{"compound": "amorphous HfO2 between TaN(001) electrodes with 4.8 more O per nm²", "system": "N vacancy (0.3 Å outside the electrode's outer plane; nearest its centre are O at 1.1 Å, Ta at 2.0 Å and Ta at 2.1 Å) in a stack", "method": "PBEsol on r²SCAN geometries", "remark": "atoms' shifts narrowly missed their lab check; one small model of the interface; the stack has a lower, rebuilt form; includes a wider rearrangement of the stack; atoms move off their sites", "O 1s ΔBE due to the defect (initial state, single atom, r = 1.1 Å from the defect centre) [eV]": 1.21, "Ta 4f ΔBE due to the defect (initial state, single atom, r = 2.0 Å from the defect centre) [eV]": 0.32, "Ta 4f ΔBE due to the defect (initial state, single atom, r = 2.1 Å from the defect centre) [eV]": 0.08, "defect-induced Ta 4f core-level binding energy shift (initial-state approximation, single atom at 2.3 Å from the defect centre, 3rd highest in value of 3 groups there) [eV]": -0.60, "defect-induced ΔEB(Ta 4f) (initial state, one atom 2.3 Å from the defect center, 2nd highest of 3 distinct values there) [eV]": -0.40, "initial-state ΔBE(Ta 4f) due to the defect (single atom, highest ΔBE of 3 site types 2.3 Å from defect center) [eV]": 0.00}
{"compound": "amorphous Al2O3 on amorphous InGaZnO4", "system": "O vacancy with added H and F (charge +2; 0.1 Å into the amorphous Al2O3 from the interface; nearest its centre are F at 0.6 Å, H at 1.4 Å and Al at 2.0 Å) in a stack", "method": "PBEsol on HSE06 geometries", "remark": "atoms' shifts narrowly missed their lab check; one small model of the interface; includes a wider rearrangement of the stack", "defect-induced O 1s BE shift without final-state effects (one atom 2.7 Å from the defect center, lower signed value of the 2 site types there) [eV]": -0.04, "defect-induced initial-state O 1s binding-energy shift for one atom 2.7 Å from the defect center (higher-valued of 2 site types at that distance) [eV]": 0.73, "Al 2p ΔBE due to the defect (initial state, single atom, r = 2.9 Å from the defect centre) [eV]": 0.17, "O 1s ΔBE due to the defect (initial state, single atom, r = 3.0 Å from the defect centre) [eV]": -0.21, "O 1s ΔBE due to the defect (initial state, single atom, r = 3.1 Å from the defect centre) [eV]": 0.73, "O 1s ΔBE due to the defect (initial state, single atom, r = 3.2 Å from the defect centre) [eV]": 0.44}
{"compound": "interface model of monoclinic HfO₂(001) on a-SiO₂", "system": "Y on Hf's site (charge +1; 1.0 Å into the monoclinic HfO2 from the interface; nearest its centre are Y at 0.0 Å, O at 2.1 Å and O at 2.2 Å) in a stack", "method": "PBEsol on HSE06 geometries", "remark": "atoms' shifts narrowly missed their lab check; one small model of the interface", "O 1s ΔBE due to the defect (initial state, single atom, r = 2.1 Å from the defect centre) [eV]": -0.39, "O 1s ΔBE due to the defect (initial state, single atom, r = 2.2 Å from the defect centre) [eV]": 0.02, "defect-induced O 1s BE shift without final-state effects (one atom 2.3 Å from the defect center, lower signed value of the 2 site types there) [eV]": 0.06, "defect-induced initial-state O 1s binding-energy shift for one atom 2.3 Å from the defect center (higher-valued of 2 site types at that distance) [eV]": 0.13, "defect-induced O 1s BE shift without final-state effects (one atom 2.4 Å from the defect center, lower signed value of the 2 site types there) [eV]": 0.25, "defect-induced initial-state O 1s binding-energy shift for one atom 2.4 Å from the defect center (higher-valued of 2 site types at that distance) [eV]": 2.92}